Simulation summary

r2SCAN+rVV10 gives the reaction AsH2C(CH3)3(g) → AsHC(CH3)3* + H* (dissociative adsorption) at the two atoms of one dimer (bare Ge and bare Ge) on 2×1-reconstructed clean Ge(001) (2.56 nm² simulation cell) an As-Ge internuclear distance across the new bond in the optimized product structure of 2.44 Å and a H-Ge internuclear distance across the new bond in the optimized product structure of 1.54 Å.
r2SCAN+rVV10 gives the reaction AsH3(g) → AsH2* + H* (dissociative adsorption) at the two atoms of one dimer (bare Ge and bare Ge) on clean Si(001)-2×1 covered by a two-atomic-layer Ge overlayer (2.36 nm² simulation cell) an As-Ge internuclear distance across the new bond in the optimized product structure of 2.44 Å and a H-Ge internuclear distance across the new bond in the optimized product structure of 1.54 Å.